First-principles data

Compound, Space group, Functional, Bulk modulus [GPa]
MnFeCoPd3Ni6, Pm, PET-OMat-S (machine-learned potential), 165